Simulation summary

bare InP (110) surface, reaction AsH2C(CH3)3(g) → AsHC(CH3)3* + H* (dissociative adsorption; AsHC(CH3)3 goes to the In atom and H to the P atom) at two top atoms that face each other across a trough (bare In and bare P), in-plane supercell area of 1.47 nm² by r2SCAN+rVV10 => new As-In bond length in the product 2.64 Å, new H-P bond length in the product 1.42 Å